Simulation summary

formula & system & method & remark & result \\
\hline
N on O's site in amorphous In-Ga-Zn oxide (In:Ga:Zn = 3:1:2) & at an O site originally bonded to In at 2.03 Å, In at 2.05 Å, In at 2.08 Å & HSE06 & a learned potential made the glass; not checked against measurements, and a related check on crystals missed; one site in one model & O vacancy filling energy relative to ½N2 (q = 0 empty, q = -1 filled, EF at the CBM, negative if exothermic) 1.15 eV; O vacancy filling energy relative to ½N2 (q = +2 empty, q = -1 filled, EF at the CBM, negative if exothermic) 0.13 eV \\
GaAs & O replacing As paired with Si replacing Ga, charge +2, atom: O with 1 Si at 1.63 Å and 1 Ga at 1.99 Å, part of the defect & PBEsol ΔSCF on r²SCAN geometries & such values missed their lab check; one k-point can split like atoms by about 0.3 eV; less sure, as charge may have moved towards the hole & O 1s core-level binding energy shift relative to substitutional O on the As site in charge state +1 0.28 eV \\